Simulation summary

Q: What does r2SCAN on HSE06 geometries give for N_i in c-boron nitride (charge 0, spin 1/2, about D2 symmetry, nucleus: B with 4 N at 1.56 to 1.58 Å, 2.87 Å from the atom with the most spin, mean of 4 alike) (remark: in a test radical the isotropic part was over 25% off the all-electron value)?
A: The a_iso(¹¹B) is -0.33 MHz and the axial part b of the boron-11 hyperfine tensor (where A∥ = a + 2b) is 0.70 MHz.